Computed values

Compound & Symmetry & Theory & Reflectance at 450 nm [%] & Reflectance at 550 nm [%] & Reflectance at 633 nm [%] & Reflectance at 650 nm [%] \\
\hline
Cu$_2$Al$_5$ & C2/c, No. 15 & r2SCAN meta-GGA & 79 & 75 & 75 & 75 \\
Sc4GeSe3 & I4/mmm & r2SCAN meta-GGA & 34 & 35 & 33 & 33 \\
V$_4$Mo$_3$Ir & P4/mmm, No. 123 & r2SCAN meta-GGA & 58 & 59 & 61 & 62 \\
Pt3Si & P4/mbm & r2SCAN meta-GGA & 51 & 56 & 58 & 58 \\
CuAg$_{12}$Au$_3$ & P4/mmm, No. 123 & r2SCAN meta-GGA & 65 & 91 & 96 & 96 \\
Ga$_7$Sn & Fm-3m, No. 225 & r2SCAN meta-GGA & 92 & 92 & 91 & 91 \\
LaPt2Sb2 & P21/m & r2SCAN meta-GGA & 48 & 48 & 49 & 49 \\
Nb4CoGe & P4/mcc & r2SCAN meta-GGA & 55 & 57 & 59 & 59 \\